Calculated properties

* C12H8Hg2I4N6 (1 1 -1) (space group P-1), terminated by H (out of CH3) over CH2 (out of CH3) and 2 C, from the bulk band edges: HSE06 conduction band minimum below the vacuum level 4.31 eV
* AgCuHgGeS4 (space group I-4), (101) surface, ending in half a plane of Hg over S, from the bulk band edges: HSE06 conduction band minimum below the vacuum level 4.76 eV
* C18H12F4MnN2O6 (1 0 -1) (space group P-1), terminated by H over CN (out of CNF), CH (out of CH2O2F), CH, C, C (out of CH) and 2 H, from the bulk band edges: HSE06 conduction band minimum below the vacuum level 3.20 eV
* Bi4(P2Se6)3 (0 0 1) (space group P-1), terminated by Se over Se and 3 Se, from the bulk band edges: HSE06 conduction band minimum below the vacuum level 4.07 eV
* V2Fe3Ge2 (10-11) (space group R3m), terminated by half a plane of Ge over Fe, V, Fe, Ge and Fe, from the bulk band edges: r2SCAN conduction band minimum below the vacuum level 4.18 eV
* La3MoO7 (space group Cmcm), (110) surface, ending in half a plane of O over 3 O, from the bulk band edges: HSE06 conduction band minimum below the vacuum level 3.36 eV
* Cu2CdGeTe2Se2 (space group C2), (100) surface, ending in half a plane of Cu over TeSe, from the bulk band edges: HSE06 conduction band minimum below the vacuum level 4.24 eV
* SrNb2O6 (1 0 -1) (space group C2/m), terminated by O over O and Nb, from the bulk band edges: HSE06 conduction band minimum below the vacuum level 2.95 eV
* NaH (1 1 0) (space group Fm-3m), terminated by NaH over NaH, from the bulk band edges: HSE06 conduction band minimum below the vacuum level 0.23 eV
* triclinic Ag2Mo2O7 (0 1 0), terminated by 2 O over O, from the bulk band edges: r2SCAN conduction band minimum below the vacuum level 4.09 eV
* Cr2VS4 (2 0 -1) (space group C2/m), terminated by S over Cr, from the bulk band edges: HSE06 conduction band minimum below the vacuum level 4.28 eV
* Ba6Y2W3O18 (0001) (space group R-3m), terminated by Ba over 3 O, from the bulk band edges: HSE06 conduction band minimum below the vacuum level 1.64 eV
* Ca2Bi (0 0 1) (space group I4/mmm), terminated by Ca over Bi, from the bulk band edges: HSE06 conduction band minimum below the vacuum level 2.36 eV
* GeV2O4F2 (1 1 0) (space group Pnma), terminated by O over V, from the bulk band edges: r2SCAN+U conduction band minimum below the vacuum level 4.02 eV
* pseudobrookite Fe2TiO5 (1 0 0), terminated by Fe2TiO5 over Fe2TiO5, from the bulk band edges: r2SCAN+U conduction band minimum below the vacuum level 3.78 eV
* Ga4SbAs3 (1 0 0) (space group P-43m), terminated by half a plane of SbAs over 2 Ga, from the bulk band edges: HSE06 conduction band minimum below the vacuum level 4.33 eV